Simulation summary

Task: estimate the r2SCAN result for CuAmF6 [Fm-3m].
Answer: electron DOS effective mass 3.6 m0, effective density of states at the conduction band edge at 300 K 1.7e+20 cm⁻³, energy separation to the next conduction band of the same spin 0.65 eV, energy separation to the opposite-spin conduction band minimum 2.60 eV, hole effective mass m$_p$* 2.8 m0 and effective hole mass for density of states calculations 4.1 m0

Task: estimate the r2SCAN+rVV10 result for Cs2Y6N2Te7 [C2/m].
Answer: calculated minimum direct band gap 1.23 eV and calculated fundamental gap including spin–orbit effects 1.00 eV

Task: estimate the HSE06 result for ReGaGe [I4mm, No. 107].
Answer: calculated energy gap 0.43 eV

Task: estimate the r2SCAN result for CoAuZn5 [P4/mmm] (remark: metallic, and in good metals electrons carry most of the heat).
Answer: Pugh's ratio B/G 2.88, longitudinal wave velocity 4.09 km s⁻¹, speed of sound (transverse waves) 1.99 km s⁻¹, Debye-averaged speed of sound 2.24 km s⁻¹, Debye temperature 272 K and theoretical minimum κ$_L$ 0.75 W m⁻¹ K⁻¹

Q: What does r2SCAN give for AlP3O9 [Cc]?
A: The hole mass 16° off the bc-plane normal is 2.4 m0, the hole effective mass along b is 5.0 m0 and the effective hole mass along a direction tilted 16° from the c axis is 20 m0.

Q: What does r2SCAN+U give for MoP$_3$O$_9$ [Cc, No. 9]?
A: The average Bader volume per Mo atom is 12.7 Å3, the average Bader volume per P atom is 2.8 Å3 and the average Bader volume per O atom is 16.3 Å3.

Q: What does r2SCAN give for BaPd$_3$As [P4/nmm, No. 129]?
A: The Ba 5p electron count per atom (filled states) is 6.0, the occupied Ba 5p band center relative to the Fermi level is -13.15 eV, the Pd 4d electron count per atom (filled states) is 9.4, the occupied Pd 4d band center relative to the Fermi level is -2.62 eV, the As 4s electron count per atom (filled states) is 1.6 and the occupied As 4s band center relative to the Fermi level is -11.53 eV.

Q: What does r2SCAN give for Hf$_3$CuBi [C2/m, No. 12]?
A: The density of states at the Fermi level with spin-orbit coupling is 0.77 per eV per atom.